Calculated properties

amorphous In-Zn oxide (In:Zn = 1:2), O atom (bonded to 1 In and 3 Zn; 3.18 Å from the defect) at an O vacancy (charge +2; the missing O was bonded to 2 In and 2 Zn; nearest metals Zn at 2.2 Å, Zn at 2.7 Å, In at 2.8 Å, In at 3.0 Å and Zn at 3.1 Å) by r2SCAN (remark: not checked against measurements; a learned potential made the glass; without the cell's charged background, about 0.2 eV higher per unit of positive charge; with the core hole its sign may differ) -> initial-state contribution to the O 1s binding energy shift from the average over O atoms in the defect-free film -0.23 eV, ΔE_B(O 1s, initial state) with respect to the same site in the defect-free cell 0.12 eV
InAl3As4 (P-43m), Au on In's site, an ordered alloy by r2SCAN -> Bader charge of the Au atom in charge state -1 -0.25 e, Bader charge of the Au atom in charge state -2 -0.31 e
clean (110) surface of molybdenum, band of the symmetric C-H stretch of CH2 bonded to C and Zn (one mode per cell) at the reacting site after the step ZnEt2 → ZnEt* + Et*, supercell cross-section 1.1 nm² by PBEsol (remark: not checked against measurements; the product may have lower forms) -> I_IR per cell (E ⊥ surface) 3.0 km/mol
short-circuited Ru/wz-AlN/Ru heterostructure with all layers (0001)-oriented, 8 cation planes thick, hcp Ru strained to fit the film, abrupt single-domain model, with 1 N added for each outermost cation at its top interface, polarized away from the top interface by TASK on r²SCAN+rVV10 geometries (remark: not checked against measurements; sensitive to the k-mesh in the reference capacitor) -> Φ_n(top interface) − Φ_n(stoichiometric top interface) 0.32 eV
CaF2(111), ligand transfer F* + HBr → Br* + HF, which hands Br to a top Ca atom (originally bonded to 7 F), 1.52 nm² cell by HSE06-D3(BJ)//r²SCAN+rVV10 (remark: not checked against measurements) -> lowest bound-state energy found, referenced to the separated reactants -1.12 eV, ΔE from the most strongly bound state found to the isolated products 0.67 eV
tungsten carbide (P-6m2, #187), iridium diffusion by exchange with a vacancy, substitutional on the C site, paired with a C vacancy, chemical potentials limited by the elemental phases or spontaneous vacancy formation, competing compounds neglected by PBEsol on r²SCAN geometries (remark: the same calculation in r2SCAN missed its lab check; diffusion in real samples may be far faster) -> diffusion activation energy at the equilibrium vacancy concentration under W-rich conditions 4.65 eV, diffusion activation energy at the equilibrium vacancy concentration under C-rich conditions 5.14 eV
(111) face of bare nickel, ordered monolayer of the alcohol C8H18O (R-OH → RO* + ½ H2, R = octyl), 4.81 molecules/nm², 1 per cell by optB88-vdW on rev-vdW-DF2 geometries (remark: not checked against measurements) -> grafting energy per molecule from the vapour onto the ungrafted surface (favourable when negative) -1.49 eV
thermal MoF6/SiCl4/H2 ALD of MoSi2 on tetragonal MoSi2(110) with Mo/Si termination, doses: 10 Pa for 2 s then 100 Pa for 10 s then 100 Pa for 10 s, with 5 s purges by a mean-field microkinetic model on optB88-vdW//rev-vdW-DF2 (worse than guessing on published processes) (remark: this model missed its lab check; saturation is unsure, as dense layers rebuild the surface; no growth of MoSi2; that may be false, as this functional puts deposition too far uphill) -> net areal density of Mo atoms added per cycle at 100 °C 0.00 atoms/nm², net areal density of Si atoms added per cycle at 100 °C -0.022 atoms/nm², net areal density of Mo atoms added per cycle at 200 °C 0.00 atoms/nm², net areal density of Si atoms added per cycle at 200 °C 0.00 atoms/nm², net areal density of Mo atoms added per cycle at 300 °C 0.00 atoms/nm², net areal density of Si atoms added per cycle at 300 °C 0.00 atoms/nm²
a-InGaZnO (In:Ga:Zn = 1:4:1), O atom (bonded to 1 In, 2 Ga and 1 Zn; 2.59 Å from the defect) at an O vacancy (charge 0; the missing O was bonded to 1 In, 2 Ga and 1 Zn; nearest metals Ga at 1.5 Å, Zn at 1.7 Å, Ga at 2.3 Å, In at 2.3 Å and Ga at 3.5 Å) by LAK on r²SCAN geometries (remark: such values missed their lab check; a learned potential made the glass) -> ¹⁷O C_Q 0.87 MHz
free-standing (001) slab of polar orthorhombic (Pca21) ZrO2 with 3 cation layers, polar axis along c, 2 H2O adsorbed on each surface and 1 H⁺ transferred from the positive to the negative surface per 27 Å² cell by HSE06 on r²SCAN+rVV10 geometries (remark: not checked against measurements; the bare film is only metastable) -> change in total energy per cell when the adsorbate-free film takes up H2O (negative if stabilizing) -7.235 eV
2×1-reconstructed Si(100) slab with both atoms of every dimer singly Br-terminated, Mo atom (in Cl2MoO2; bonded to 2 O and 2 Cl, and to Br of the surface) of reacted MoO2Cl2 (turned into BrCl2MoO2 (with Br from the slab, on Si)), surface concentration Γ = 0.85 nm⁻² by HSE06 ΔSCF on r²SCAN+rVV10 geometries (remark: not checked against measurements; other products may be lower; less sure, as electrons probably drifted into a level that the hole pulls down; less sure for a transition metal in a compound) -> E_B(Mo 3d5/2) − E_B(Mo 3d5/2, Mo bonded to 2 O and 2 Cl in MoO2Cl2 gas) -2.83 eV
Ga-Zn-O in the amorphous phase (Ga:Zn at. ratio 1:1), O atom (bonded to 2 Ga and 1 Zn; 3.74 Å from the defect) at an O vacancy holding one H (charge +1; as H on metal; the missing O was bonded to 2 Ga and 1 Zn; nearest metals Ga at 1.8 Å, Zn at 2.0 Å, Ga at 2.8 Å, Ga at 3.5 Å and Ga at 3.6 Å) by r2SCAN (remark: not checked against measurements; a learned potential made the glass; without the cell's charged background, about 0.2 eV higher per unit of positive charge; with the core hole its sign may differ) -> initial-state contribution to the O 1s binding energy shift from the average over O atoms in the defect-free film 0.24 eV, ΔE_B(O 1s, initial state) with respect to the same site in the defect-free cell 0.02 eV